First-principles data

Within DFT (r2SCAN), an O atom (bonded to 1 In, 1 Ga and 2 Zn; 3.96 Å from the defect) at interstitial H (charge +1; as a hydroxyl; nearest metals Ga at 2.3 Å, In at 2.5 Å, Ga at 2.5 Å, Zn at 2.6 Å and Ga at 2.7 Å) in a-InGaZnO₄ obtained at a quenching rate of 270 K ps⁻¹ (remark: not checked against measurements; a learned potential made the glass; without the cell's charged background, about 0.2 eV higher per unit of positive charge; with the core hole its sign may differ) is found to have an initial-state contribution to the O 1s binding energy shift from the average over O atoms in the defect-free film of 0.02 eV and a change in the atom's initial-state O 1s binding energy on introducing the defect of 0.07 eV.